Simulation summary

## LaTaO4 (C2/c, No. 15)
GGA-PBE results
mean distance from the La site to its 8 nearest neighbours: 2.522 Å

## ordered LaTa0.5Nb0.5O4 (P2, No. 3)
r²SCAN results
mean distance from the La site to its 8 nearest neighbours: 2.509 Å